non-crystalline SiBCN with 8 atom % H (represented by Si28B24N54C8H10), one He atom, one cell's bottleneck, ring composition 3 Si, 4 B, 1 C, 6 N, center 1.46 Å from the nearest unperturbed host atom, shortest guest–host distance 1.74 Å (He–H) by r2SCAN+rVV10 (remark: the glass is a bond-switching model) → jump length across the barrier 9.9 Å, largest net atomic displacement in the glass network on barrier crossing 0.0 Å, diffusion barrier of that individual hop from its less stable site, with coarser settings 0.50 eV, saddle-point energy of that single hop relative to its lower-energy endpoint (lower-precision settings) 0.50 eV
amorphous Si46N32C26H28 (SiCN:H, [H] = 21 at.%), one N2 molecule, closest guest–host pair N···H at 1.93 Å, in one cell's bottleneck centred 1.21 Å from the nearest atom of the glass without the guest by r2SCAN+rVV10 (remark: the glass is a bond-switching model; for the intact gas, which may also react with the glass; the gas only turns or shifts at the saddle; the gas is partly an ion, which semilocal DFT favours) → jump length across the barrier 0.6 Å, largest net atomic displacement in the glass network on barrier crossing 3.3 Å, diffusion barrier of that individual hop from its less stable site, with coarser settings 0.70 eV, saddle-point energy of that single hop relative to its lower-energy endpoint (lower-precision settings) 1.32 eV
amorphous hydrogenated carbon (a-C:H) containing 36 at.% hydrogen (C96H54 model), one HCl molecule, bottleneck of one simulation cell, 17-membered C ring, centred 1.51 Å from the closest atom of the pristine glass, closest contact H···C 1.92 Å by r2SCAN+rVV10 (remark: the glass is a bond-switching model; for the intact gas, which may also react with the glass) → jump length across the barrier 5.0 Å, largest net atomic displacement in the glass network on barrier crossing 1.1 Å, diffusion barrier of that individual hop from its less stable site, with coarser settings 1.39 eV, saddle-point energy of that single hop relative to its lower-energy endpoint (lower-precision settings) 2.10 eV
Si4O5N2 glass, one CO molecule, single-cell bottleneck in a ring containing 8 silicon, 3 nitrogen and 5 oxygen atoms, center-to-nearest-atom distance 1.92 Å in the pristine glass, closest approach 2.34 Å between C and O by r2SCAN+rVV10 (remark: a learned potential made the glass; for the intact gas, which may also react with the glass) → jump length across the barrier 3.2 Å, largest net atomic displacement in the glass network on barrier crossing 0.8 Å, diffusion barrier of that individual hop from its less stable site, with coarser settings 0.12 eV, saddle-point energy of that single hop relative to its lower-energy endpoint (lower-precision settings) 1.01 eV
HfAl2O5 glass, one He atom, single-cell bottleneck in a ring containing 4 aluminum, 2 hafnium and 6 oxygen atoms, center-to-nearest-atom distance 1.83 Å in the pristine glass, closest approach 2.07 Å between He and O by r2SCAN+rVV10 (remark: a learned potential made the glass) → jump length across the barrier 4.7 Å, largest net atomic displacement in the glass network on barrier crossing 0.6 Å, diffusion barrier of that individual hop from its less stable site, with coarser settings 0.72 eV, saddle-point energy of that single hop relative to its lower-energy endpoint (lower-precision settings) 0.90 eV
bond-switching model of amorphous SiO2 at normal density, one triplet O2 molecule, one cell, at the bottleneck, ring composition Si7O7, d(center–nearest atom, pristine glass) = 2.46 Å, contact d_min(O···O) = 2.52 Å by r2SCAN+rVV10 (remark: the glass is a bond-switching model; the search can miss sites where the gas takes an electron or reacts) → jump length across the barrier 4.7 Å, largest net atomic displacement in the glass network on barrier crossing 0.2 Å, diffusion barrier of that individual hop from its less stable site, with coarser settings 0.32 eV, saddle-point energy of that single hop relative to its lower-energy endpoint (lower-precision settings) 0.32 eV
amorphous SiO2 with one OH group per six Si atoms (Si36O75H6 model), one CH4 molecule, closest guest–host pair H···O at 2.27 Å, in one cell's bottleneck centred 0.54 Å from the nearest atom of the glass without the guest by r2SCAN+rVV10 (remark: the glass is a bond-switching model) → jump length across the barrier 2.8 Å, largest net atomic displacement in the glass network on barrier crossing 0.4 Å, diffusion barrier of that individual hop from its less stable site, with coarser settings 0.03 eV, saddle-point energy of that single hop relative to its lower-energy endpoint (lower-precision settings) 0.42 eV
phosphosilicate glass with one P to eight Si (modelled as Si32P4O74), one HF molecule, at one cell's bottleneck, in a ring of 7 Si and 7 O atoms, centred 2.52 Å from the nearest atom of the undisturbed glass, closest contact H to O 1.80 Å by r2SCAN+rVV10 (remark: the glass is a bond-switching model) → jump length across the barrier 2.7 Å, largest net atomic displacement in the glass network on barrier crossing 0.1 Å, diffusion barrier of that individual hop from its less stable site, with coarser settings 0.08 eV, saddle-point energy of that single hop relative to its lower-energy endpoint (lower-precision settings) 0.18 eV
Al2SiO5 glass, one N2 molecule, single-cell bottleneck in a ring containing 3 aluminum, 3 silicon and 6 oxygen atoms, center-to-nearest-atom distance 1.95 Å in the pristine glass, closest approach 2.25 Å between N and O by r2SCAN+rVV10 (remark: a learned potential made the glass; bonds of the glass change; the top is approximate, as no saddle converged) → jump length across the barrier 7.4 Å, largest net atomic displacement in the glass network on barrier crossing 1.1 Å, diffusion barrier of that individual hop from its less stable site, with coarser settings 1.71 eV, saddle-point energy of that single hop relative to its lower-energy endpoint (lower-precision settings) 2.18 eV
Al2O3 glass, one Kr atom, bottleneck geometry for a single cell: centre to nearest atom of the empty glass 1.22 Å, ring composition 5 Al and 5 O, shortest guest–glass separation Kr···O 2.44 Å by r2SCAN+rVV10 (remark: a learned potential made the glass; bonds of the glass change) → jump length across the barrier 3.5 Å, largest net atomic displacement in the glass network on barrier crossing 0.6 Å, diffusion barrier of that individual hop from its less stable site, with coarser settings 0.91 eV, saddle-point energy of that single hop relative to its lower-energy endpoint (lower-precision settings) 1.79 eV
amorphous Si-O-C network in which 9% of the atoms are C and none are H (model stoichiometry Si42C10O64), one He atom, single-cell bottleneck in a ring containing 10 silicon, 1 carbon and 9 oxygen atoms, center-to-nearest-atom distance 2.34 Å in the pristine glass, closest approach 2.38 Å between He and O by r2SCAN+rVV10 (remark: the glass is a bond-switching model) → jump length across the barrier 4.7 Å, largest net atomic displacement in the glass network on barrier crossing 0.0 Å, diffusion barrier of that individual hop from its less stable site, with coarser settings 0.15 eV, saddle-point energy of that single hop relative to its lower-energy endpoint (lower-precision settings) 0.16 eV
organosilicate glass (SiCOH) with CH3/Si = 1 (Si22C22O33H66 model), one H2O molecule, at the bottleneck of one simulation cell, centered 1.65 Å from the nearest atom of the unperturbed glass, shortest guest–host contact H···H 2.07 Å by r2SCAN+rVV10 (remark: the glass is a bond-switching model; a lower path may be missing) → jump length across the barrier 2.7 Å, largest net atomic displacement in the glass network on barrier crossing 1.1 Å, diffusion barrier of that individual hop from its less stable site, with coarser settings 0.04 eV, saddle-point energy of that single hop relative to its lower-energy endpoint (lower-precision settings) 0.12 eV
a-SiC:H (42 at.% H, Si40C44H60), one CO molecule, bottleneck of the migration path in one cell (ring of 12 Si, 12 C), centred 1.31 Å from the nearest unperturbed host atom, with a shortest contact of 2.06 Å between C and H by r2SCAN+rVV10 (remark: the glass is a bond-switching model; for the intact gas, which may also react with the glass) → jump length across the barrier 4.5 Å, largest net atomic displacement in the glass network on barrier crossing 0.4 Å, diffusion barrier of that individual hop from its less stable site, with coarser settings 1.09 eV, saddle-point energy of that single hop relative to its lower-energy endpoint (lower-precision settings) 1.62 eV
HfSiO4 glass, one Ne atom, single-cell bottleneck in a ring containing 4 hafnium, 2 silicon and 6 oxygen atoms, center-to-nearest-atom distance 1.99 Å in the pristine glass, closest approach 2.41 Å between Ne and O by r2SCAN+rVV10 (remark: a learned potential made the glass) → jump length across the barrier 2.9 Å, largest net atomic displacement in the glass network on barrier crossing 0.3 Å, diffusion barrier of that individual hop from its less stable site, with coarser settings 0.14 eV, saddle-point energy of that single hop relative to its lower-energy endpoint (lower-precision settings) 0.40 eV
amorphous Si2N2O, one H2O molecule, at one cell's bottleneck, in a ring of 7 Si, 5 N and 2 O atoms, centred 1.79 Å from the nearest atom of the undisturbed glass, closest contact H to O 1.42 Å by r2SCAN+rVV10 (remark: a learned potential made the glass; for the intact gas, which may also react with the glass) → jump length across the barrier 2.8 Å, largest net atomic displacement in the glass network on barrier crossing 1.0 Å, diffusion barrier of that individual hop from its less stable site, with coarser settings 0.10 eV, saddle-point energy of that single hop relative to its lower-energy endpoint (lower-precision settings) 1.44 eV
borophosphosilicate glass with three B and two P to 14 Si (modelled as Si28B6P4O75), one He atom, at one cell's bottleneck, in a ring of 5 Si, 3 B, 1 P and 9 O atoms, centred 1.91 Å from the nearest atom of the undisturbed glass, closest contact He to B 2.22 Å by r2SCAN+rVV10 (remark: the glass is a bond-switching model) → jump length across the barrier 7.0 Å, largest net atomic displacement in the glass network on barrier crossing 0.0 Å, diffusion barrier of that individual hop from its less stable site, with coarser settings 0.35 eV, saddle-point energy of that single hop relative to its lower-energy endpoint (lower-precision settings) 0.39 eV